Nb$_4$CN (P-3m1) by SevenNet-l3i5 (machine-learned potential) → energy of formation -0.6 eV/atom
InAlBSb$_3$ (Pmn2$_1$) by HSE (remark: doubtful: it includes the strain energy of another functional's geometry) → energy of formation 0.1 eV/atom